Computed values

Within BKS (force field), stishovite (SiO2) in P42/mnm (+2% uniaxial strain along [100]) is found to have a strain energy of 4.825 meV per atom and a uniaxial stress (tension positive) of 10.11 GPa.